MS2 run on B2 Ba2 Ca1 S6(100) (C2/m, No. 12), 14.9 Å slab (remark: doubtful: it includes the strain energy of another functional's geometry) finished: surface formation energy = 0.5 J/m^2
GGA-PBEsol run on Be1 Br3 Tl1(001) (C2/m, No. 12), 10.8 Å slab finished: surface formation energy = 0.0 J/m^2
PET-OMAD-S (machine-learned potential) run on BaPd2Au (R-3m), (11-20) surface, 11.6 Å film finished: surface formation energy = 0.9 J/m^2
r²SCAN+D3(BJ)-ATM run on Cd1 S3 Zn2(10-10) (P31m, No. 157), 17.5 Å slab finished: surface formation energy = 0.5 J/m^2
GGA-PBEsol run on AgCuSb (I4/mmm), (100) surface, 8.3 Å film finished: surface formation energy = 0.8 J/m^2
r²SCAN+SOC run on TaW4Mo4 (I4/mmm), (100) surface, 4.7 Å film (remark: doubtful: it includes the strain energy of another functional's geometry) finished: surface formation energy = 4.0 J/m^2
HSE run on Ni1 Si1 Zr1(001) (P4/nmm, No. 129), 6.3 Å slab (remark: doubtful: it includes the strain energy of another functional's geometry) finished: surface formation energy = 1.8 J/m^2
r²SCAN run on In3 Rh2(0001) (P-3m1, No. 164), 16.4 Å slab finished: surface formation energy = 1.0 J/m^2
EAM (force field) run on Fe1 Ni2 Pt2(11-20) (R3m, No. 160), 8.0 Å slab finished: surface formation energy = 2.5 J/m^2
HSE run on Nb1 O4 V1(001) (P2/c, No. 13), 7.5 Å slab finished: surface formation energy = 1.4 J/m^2
BEEF-vdW run on Fe3 Ni2 Pt1(100) (Pmma, No. 51), 3.6 Å slab (remark: doubtful: it includes the strain energy of another functional's geometry) finished: surface formation energy = 2.2 J/m^2
HSE run on Au2 Ba8 P1(100) (C2/m, No. 12), 6.6 Å slab (remark: doubtful: it includes the strain energy of another functional's geometry) finished: surface formation energy = 0.3 J/m^2
GGA-PBEsol run on Ga1 La3 Zn2(100) (Cmmm, No. 65), 10.5 Å slab finished: surface formation energy = 0.9 J/m^2
LDA (VWN) run on MgGdAg (P-62m), (10-10) surface, 13.2 Å film (remark: not the ground state; doubtful: it includes the strain energy of another functional's geometry) finished: surface formation energy = 1.2 J/m^2
MACE-MPA-0 (machine-learned potential) run on C3 Mo1 Ta1 Ti1(010) (C2/m, No. 12), 9.3 Å slab finished: surface formation energy = 3.0 J/m^2
GGA-PBEsol run on Fe1 Sb2(001) (Pnnm, No. 58), 6.2 Å slab (remark: doubtful) finished: surface formation energy = 1.3 J/m^2